Calculated properties

Formula  Space group  Case  Functional  Remark  Result
the aqueous cleavage of the Ge-O bond of Ge(OH)F2-OSiH3 (a cluster model of SiGe's oxide) by H2O2 (keeping its O-O bond)  -  3 further explicit waters, etchant at 1 mol/L, associative path  ωB97M-V/C-PCM//B3LYP-D4  this method missed its lab check; the change with temperature is unreliable; another of the molecules may react from a side branch more easily  log10 of the Eyring rate per bond in s⁻¹ (80 °C, 1 mol/L of etchant) 6.5
4H-SiC  -  C_Si–P_Si center, 4H polytype, charge -1, on the Si site with 4 C at 1.88 to 1.89 Å  r²SCAN  such values missed their lab check  initial-state C 1s binding-energy shift from the perfect crystal (one atom 1.5 Å from the defect's centre) -1.25 eV; initial-state C 1s binding-energy shift from the perfect crystal (one atom 1.9 Å from the defect's centre) 1.32 eV; initial-state C 1s binding-energy shift from the perfect crystal (mean over 2 atoms 2.1 Å from the defect's centre) 0.12 eV; initial-state C 1s binding-energy shift from the perfect crystal (mean over 2 atoms 2.5 Å from the defect's centre) 0.36 eV; initial-state Si 2p binding-energy shift from the perfect crystal (mean over 2 atoms 2.8 Å from the defect's centre) -0.65 eV; initial-state C 1s binding-energy shift from the perfect crystal (one atom 2.9 Å from the defect's centre) 0.10 eV
single Pd dopant replacing a host atom 5.2 Å under the Rh(110) surface  -  -  BEEF-vdW on rescaled rev-vdW-DF2 geometries  the same calculation in rev-vdW-DF2 missed its lab check on pure metals  substitution energy (Pd taken from solid Pd, Rh returned to solid Rh) 0.30 eV
the aqueous oxidation of the Si-Si bond of SiHF2-SiH3 (a cluster model of silicon) by H2O2 with F⁻  -  3 further explicit waters, etchant at 1 mol/L, its parts already together, multistep oxidation  ωB97M-V/SMD//B3LYP-D4  this method missed its lab check  Gibbs energy barrier at 25 °C (largest rise from the reactants or any minimum reached first, even off the path) 63.5 kJ/mol; log10 of the Eyring rate per bond in s⁻¹ (25 °C, 1 mol/L of preassociated etchant) 1.7
gas-phase insertion Ti(N(CH3)2)2Cl2 + SiF2 → Ti(N(CH3)2)2(SiClF2)Cl  -  -  ωB97X-D3(BJ)  -  Hirshfeld charge on the Ti in the product 0.39 e; Hirshfeld charge on the Si in the product 0.32 e
Si₀.₅Ge₀.₅(100) (2×1), H-capped on every dimer atom, with 19.6 nm⁻² of extra O added  -  recoil ejection of H from the surface, kick along the outward normal to the H atom, which has 1 H-O bond to the surface and lies 0.63 Å below the highest atom, 1.22 nm² cell at 0 K  r²SCAN molecular dynamics  not checked against measurements  outward kinetic energy left to the H once it has escaped (estimated after a recoil of 5.672 eV) 0.14 eV; outward kinetic energy left to the H once it has escaped (estimated after a recoil of 7.586 eV) 2.19 eV
sphalerite (ZnS)  -  S_Zn, net spin 0 μB at charge +2 and 1 μB at charge +1  HISS + one-dimensional multiphonon theory with HSE06 coupling  the spin is unsure; a lower electronic state was found; depends on where the coupling is taken; such values missed their lab check badly, and real capture can be far faster  direct multiphonon capture cross-section at 300 K (hole capture at charge +1) 1.4e-17 cm²
Y/V co-substituted Pca2₁ ZrO₂ (Y on 6.25% of cation sites, V on 6.25% of cation sites)  -  stress-free, one quasi-random Zr28Y2V2O64 cell, single domain, axis 1 the long one and 3 along the polarization as counted from fluorite  HSE  not checked against measurements; the polar phase is strongly distorted  piezoelectric constant e31 -0.57 C/m²; piezoelectric constant e32 -3.71 C/m²; piezoelectric constant e15 -0.41 C/m²; piezoelectric constant e24 1.17 C/m²
Al(C₂H₅)₃ on Al-terminated RuAl(100) with a preadsorbed PF₃ density of 1.9 × 10¹⁴ cm⁻²  -  1.07 nm² cell  rev-vdW-DF2  this method missed its lab check on clean surfaces; an adsorbed state may be short-lived  adsorption energy (negative if bound) -1.92 eV; change in adsorption energy from the clean surface (positive if weaker) -0.24 eV
amorphous oxide with a metal composition of In:Ga:Zn = 3:2:1  -  O atom (bonded to 1 In and 2 Ga; 3.94 Å from the defect) at interstitial H (charge -1; as H on metal; nearest metals Ga at 1.5 Å, In at 2.3 Å, Ga at 3.4 Å, Ga at 3.7 Å and Zn at 3.8 Å)  r²SCAN  such values missed their lab check; a learned potential made the glass; usually not the lowest form at this charge; includes a lasting rearrangement of the glass  quadrupole coupling C_Q of ¹⁷O 4.80 MHz; field-gradient asymmetry η 0.48
anatase TiO₂  I4₁/amd  Cr_Ti, net spin 1 μB at charge +1 and 2 μB at charge 0  HISS  such values missed their lab check  relaxation energy (charge +1, from the geometry of charge 0) 1.17 eV; Huang Rhys factor (charge +1, from the geometry of charge 0) 25; effective phonon energy (charge +1, along the +1/0 configuration coordinate) 41 meV; relaxation energy (charge 0, from the geometry of charge +1) 1.49 eV; Huang Rhys factor (charge 0, from the geometry of charge +1) 32; effective phonon energy (charge 0, along the +1/0 configuration coordinate) 42 meV
substitutional S at the Al site of the Σ5 (310)[001] symmetric tilt grain boundary in CsCl-type IrAl  -  substituting on the most compressed Al site, one solute atom per 0.85 nm²  r²SCAN  not checked against measurements  segregation energy from a substitutional site in bulk IrAl (negative if bound) -0.72 eV
TaI₅/NH₃ thermal ALD of TaN on N-terminated ε-TaN(101̄1)  -  doses: 10 Pa for 2 s then 100 Pa for 10 s, with 5 s purges  a mean-field microkinetic model on RPBE//rev-vdW-DF2 (worse than guessing on published processes)  this model missed its lab check; the model lacks some of a nitride's states, so a lack of growth may be false; self-limited growth, off the film's composition  net N growth per cycle (300 °C) 2.5 atoms/nm²; net Ta growth per cycle (300 °C) 1.5 atoms/nm²
the aqueous cleavage of the Sc-N bond of ScF2(H2O)-NHSc(OH)2(H2O) (a cluster model of ScN) by F⁻  -  3 further explicit waters, etchant at 1 mol/L, a path on which the metal first binds the new group  ωB97M-V/SMD//B3LYP-D4  this method missed its lab check; includes the metal's uptake of water; the metal may hold too few waters; forms with a further bridge, which can be much lower, were left out  electronic energy of the reactant complex relative to the separated reactants -163.9 kJ/mol; electronic energy of the first transition state relative to the separated reactants (Sc-F forms) -137.6 kJ/mol; electronic energy of the intermediate relative to the separated reactants (with the bond whole and a new group other than water on the metal) -184.9 kJ/mol; electronic energy of the second transition state relative to the separated reactants (Sc-N breaks and H transfer) -129.5 kJ/mol; electronic energy of the product complex relative to the separated reactants -239.0 kJ/mol
Cu  Fm3̄m  F randomly substituted for Cu, 2.9 per 100 lattice sites  GGA-PBEsol  many defects may have changed form on relaxing  typical distance from F to the nearest F 3.99 Å; typical distance from F to the nearest Cu 2.24 Å; typical distance from Cu to the nearest Cu 2.50 Å
Mo(110) (clean surface)  -  surface Mo atom (bonded to 10 Mo, and to Hf of the adsorbate; level with the adsorbate-free surface's top heavy atom; one of 2 alike) beside intact adsorbed HfCp(NMe2)3, coverage 0.89 per nm²  RPBE ΔSCF on r²SCAN+rVV10 geometries  its lab check passed, but had no case like this; partly dissociated, with a bond stretched by over 18%  core-level Mo 3d5/2 binding energy (from the Fermi level, calibrated to one measured line) 227.49 eV; core-level Mo 3d5/2 binding-energy shift (relative to the substrate's own line) -0.40 eV
wurtzite ZnO  P63mc  Ag on Zn's site next to N on O's site, charge +2, spin 1, about Cs symmetry, nucleus: Ag with 1 N at 2.13 Å and 2 O at 2.25 Å, part of the defect, 2.13 Å from the atom with the most spin  PBEsol on HSE06 geometries  transition-metal guests' couplings missed their lab check; the orbital term is left out, and may be large  isotropic ¹⁰⁷Ag hyperfine coupling a -74.9 MHz; axial ¹⁰⁷Ag hyperfine coupling b (A∥ = a + 2b) -4.28 MHz
monoclinic ZrO2  P21/c  Ti on Zr's site next to interstitial O, charge +2  r²SCAN  such values missed their lab check  initial-state O 1s binding-energy shift from the perfect crystal (one atom 2.8 Å from the defect's centre) 0.74 eV; initial-state O 1s binding-energy shift from the perfect crystal (one atom 2.9 Å from the defect's centre) 0.75 eV; initial-state O 1s binding-energy shift from the perfect crystal (one atom 3.1 Å from the defect's centre) 0.31 eV; initial-state O 1s binding-energy shift from the perfect crystal (one atom 3.2 Å from the defect's centre) 0.36 eV; initial-state O 1s binding-energy shift from the perfect crystal (one atom 3.5 Å from the defect's centre) 0.43 eV; initial-state O 1s binding-energy shift from the perfect crystal (one atom 3.8 Å from the defect's centre) 0.27 eV
CH₃CH₂I* → CH₃CHI* + H* on Ir(111) precovered with 4.8 I/nm²  -  1.03 nm² cell  harmonic transition-state theory on RPBE//rev-vdW-DF2  the reactant is unbound in this method, so this means little  log10 of the forward rate constant in s⁻¹ (200 °C) -1.9; log10 of the forward rate constant in s⁻¹ (300 °C) 0.6; log10 of the forward rate constant in s⁻¹ (400 °C) 2.3
La/V co-substituted Pca2₁ HfO₂ (La on 6.25% of cation sites, V on 6.25% of cation sites)  -  stress-free, one quasi-random Hf28La2V2O64 cell, uniform polarization reversal with the polar and spacer layers swapping roles  GGA-PBEsol  the same calculation in r2SCAN+rVV10 missed its lab check; another path to the same state is lower; real films switch at far lower fields  intrinsic coercive field from the path's steepest slope (forward) 8.8 MV/cm; intrinsic coercive field from the path's steepest slope (backward) 9.3 MV/cm
Te-site-doped CdTe (F-43m) with 9.0×10²⁰ I atoms per cm³ (6.25% of that sublattice)  -  periodic array of neutral dopants, at the undoped r2SCAN+rVV10 lattice, no spin-orbit coupling  r²SCAN  the same calculation in HSE06 missed its lab check; the sampled k-points may miss some valleys  rise of the absorption edge (undoped host with as many electrons in jellium) 1.258 eV; optical effective mass (undoped host with as many electrons in jellium) 0.367 m_e; unscreened plasma energy (undoped host with as many electrons in jellium) 1.84 eV
amorphous oxide with a metal composition of In:Ga:Zn = 2:1:1  -  O atom (bonded to 1 In, 1 Ga and 2 Zn; 3.04 Å from the defect) at an O vacancy holding one H (charge -1; as H on metal; the missing O was bonded to 3 In and 1 Zn; nearest metals In at 1.8 Å, In at 2.1 Å, Zn at 2.2 Å, In at 2.3 Å and Ga at 3.2 Å)  HSE06 on r²SCAN geometries  such values missed their lab check; a learned potential made the glass; it may ionize in a larger cell; metals trap two of the electrons, and in HSE06 such forms are almost never as stable as charge +1  quadrupole coupling C_Q of ¹⁷O 4.03 MHz
MgO  Fm-3m  Zn on Mg's site, net spin 1 μB at charge +1 and 0 μB at charge 0  DD-r²SCAN + one-dimensional multiphonon theory with HSE06 coupling  the carrier changes its orbital on the way; from an extrapolated curve; such values missed their lab check badly, and real capture can be far faster  direct multiphonon capture cross-section at 300 K (hole capture at charge 0) 2.3e-16 cm²
reaction Cu(iPr-amd)* → Cu(CH3CH(CH2)NC(CH3)NCH(CH3)CH3)* + H* on Al-terminated θ-CuAl2(001) precovered with 16.4 H per nm²  -  1.83 nm² cell, iPr-amd: N,N'-diisopropylacetamidinate  rev-vdW-DF2  this method missed its lab check on clean surfaces' barriers; the surface itself rearranges; the layer rearranges into a higher form than its reference, and a lower one may exist; may include a further rebuilding of the surface; any barrier to entering the layer is left out  energy of the transition state relative to the gas-phase reactant -2.28 eV
amorphous oxide with a metal composition of In:Ga:Zn = 1:1:2  -  O atom (bonded to 2 In and 2 Zn; 3.01 Å from the defect) at interstitial H (charge -1; as a hydroxyl; nearest metals Zn at 2.5 Å, Zn at 2.6 Å, Zn at 2.6 Å, Zn at 2.6 Å and In at 2.7 Å)  HSE06 on r²SCAN geometries  such values missed their lab check; a learned potential made the glass; it may ionize in a larger cell; metals trap two of the electrons, and in HSE06 such forms are almost never as stable as charge +1; includes a lasting rearrangement of the glass  quadrupole coupling C_Q of ¹⁷O 2.25 MHz
an extra Pt atom in amorphous HfO2  -  charge 0, mean over cells' lowest sites  r²SCAN  this method missed its lab check; a learned potential made the glass  distance from Pt to its nearest atom 2.02 Å
SiO₂(101) (α-cristobalite, 4.9 single silanols/nm²)  -  band of the bend of OH bonded to Si (the 2nd highest in wavenumber of 3 such; 2 modes per cell) at the reacting site after the step Si-O-H* + HfCl4 → Si-O-HfCl3* + HCl (earlier: SiCl4 binds at O-H and loses Cl as HCl, then H2O replaces the grafted group's Cl with OH, releasing HCl (three times)), 1.6 nm² cell  r²SCAN+rVV10  such values missed their lab check in r2SCAN+rVV10; the product may have lower forms  harmonic wavenumber of the band's lowest mode 1012 cm-1; harmonic wavenumber of the band's highest mode 1039 cm-1; harmonic wavenumber (as seen by a field normal to the surface) 1020 cm-1; harmonic wavenumber (as seen by a field parallel to the surface) 1029 cm-1
amorphous oxide with a metal composition of In:Ga:Zn = 2:1:3  -  Zn atom (bonded to 4 O; 3.13 Å from the defect) at an O vacancy holding two H (charge +2; as one H on metal and a hydroxyl; the missing O was bonded to 1 Ga and 3 Zn; nearest metals Zn at 1.9 Å, Zn at 2.0 Å, Zn at 2.3 Å, Ga at 3.1 Å and Zn at 3.4 Å)  r²SCAN  not checked against measurements; a learned potential made the glass; without the cell's charged background, about 0.2 eV higher per unit of positive charge; with the core hole its sign may differ  initial-state Zn 1s binding-energy shift (relative to its element's mean in the defect-free film) 0.04 eV; initial-state Zn 1s binding-energy shift (relative to the same atom without the defect) 0.27 eV
C11b MoSi₂ with S substituted on Si sites at the (114)[11̄0] symmetric tilt grain boundary  -  one solute atom per 0.81 nm²  RPBE  not checked against measurements  segregation energy from a substitutional site in bulk MoSi2 (negative if bound) (most stable site) -1.15 eV
CH₃N(CH₃)CH₂C(CH₃)O on Al-terminated Ni₂Al₃(101̄1)  -  -  rev-vdW-DF2  -  shortest bond from adsorbate C to surface Al 2.07 Å; shortest bond from adsorbate O to surface Al 1.79 Å; shortest bond from adsorbate N to surface Al 2.15 Å; C-C bond length within the adsorbate 1.53 Å; C-O bond length within the adsorbate 1.44 Å; longest C-N bond length within the adsorbate 1.51 Å
β-Si3N4(0001) with 6.0 F and 6.0 NH per nm²  -  ligand transfer F* + Ga(NMe2)3 → NMe2* + GaF(NMe2)2, which hands NMe2 to a top Si atom (originally bonded to 3 N and 1 F), 1.50 nm² cell  r²SCAN+rVV10  this method missed its lab check on barriers  activation barrier (from the adsorbed state) 1.05 eV; transition-state energy (relative to the separated reactants) 0.36 eV; reverse barrier (from an intermediate) 0.74 eV; overall barrier (largest rise from any state to a later one, desorption included) 1.05 eV
HfZrO₄  Pc  Sc_Hf–Ta_Hf center, an ordered alloy, in its lowest form at each charge  HSE  the supercell may bias an open shell's anisotropy; not checked against measurements  transition level above the valence band top at a hydrostatic volume change of -1.5% (+1/0) 0.580 eV; transition level above the valence band top at a hydrostatic volume change of +1.5% (+1/0) 0.601 eV; transition level above the valence band top at -2% biaxial strain in the (001) plane (+1/0) 0.608 eV; transition level above the valence band top at +2% biaxial strain in the (001) plane (+1/0) 0.590 eV; transition level above the valence band top at -1% strain under uniaxial stress along [100] (+1/0) 0.587 eV; transition level above the valence band top at +1% strain under uniaxial stress along [100] (+1/0) 0.592 eV